Simulation summary

In2O3(111) (bixbyite, clean surface), B atom (in BCl2; bonded to 2 Cl, and to O of the surface) of reacted BCl3 (split into BCl2 (on O) and Cl (on In)), coverage 0.56 × 10¹⁴ cm⁻² / HSE06 ΔSCF on r²SCAN+rVV10 geometries (remark: not checked against measurements; other products may be lower) / ΔEB(B 1s) relative to B bound to 3 Cl in BCl3(g) -2.13 eV
partially F-terminated AlN(0001) (three F to every four top Al atoms), B atom (bonded to 3 Cl, and to F of the surface) of intact adsorbed BCl3, coverage 1.00 × 10¹⁴ cm⁻² / PBEsol ΔSCF on r²SCAN+rVV10 geometries (remark: not checked against measurements; the slab has an unscreened polarization field; a bond of the surface opens) / ΔEB(B 1s) relative to B bound to 3 Cl in BCl3(g) 0.42 eV
wurtzite GaN, boron–beryllium defect pair (B(Ga)–Be(i)), charge 0, atom: B with 3 N at 1.44 to 1.52 Å and 1 Be at 2.00 Å, part of the defect / HSE06 ΔSCF on r²SCAN geometries (remark: such values missed their lab check, which had only other elements) / ΔEB(B 1s) relative to B_Ga (q = 0) -1.07 eV
bare Ta(110), B atom (in B2H4; bonded to 2 H and B, and to 3 Ta of the surface; one of 2 alike) of reacted B2H6 (split into 2 × BH2 (on Ta) and 2 × H (on Ta)), coverage 0.81 per nm² / r²SCAN ΔSCF on r²SCAN+rVV10 geometries (remark: not checked against measurements; other products may be lower) / B 1s binding energy shift with respect to B bound to 4 H and another B in gaseous B2H6 (adsorbate-free surface's work function added) -4.24 eV / ΔBE_initial(B 1s) vs B bonded to 4 H and B in gas-phase B2H6 (adsorbate-free surface WF added) -0.19 eV / B 1s binding-energy shift due to final-state screening (relative to B with bonds to 4 H and B in B2H6 vapour, after adding the adsorbate-free surface's work function) -4.05 eV
OH-terminated m-HfO2(001) (7.6 bridging OH nm⁻²), B atom (bonded to 3 Cl, and to O of the surface) of intact adsorbed BCl3, coverage 0.95 × 10¹⁴ cm⁻² / r²SCAN ΔSCF on r²SCAN+rVV10 geometries (remark: not checked against measurements) / ΔEB(B 1s) relative to B bound to 3 Cl in BCl3(g) -2.00 eV / initial-state contribution to the B 1s core-level shift relative to B bonded to 3 Cl in gas-phase BCl3 -0.66 eV / core-hole screening part of the B 1s CLS relative to B coordinated to 3 Cl in an isolated BCl3 molecule -1.34 eV
wurtzite BeO, boron–boron defect pair (B(Be)–B(Be)), charge -2, atom: B with 2 O at 1.40 to 1.62 Å, 1 B at 1.53 Å and 2 Be at 1.97 to 1.99 Å, part of the defect / HSE06 ΔSCF on r²SCAN geometries (remark: such values missed their lab check, which had only other elements) / ΔEB(B 1s) relative to B_Be (q = +1) -6.90 eV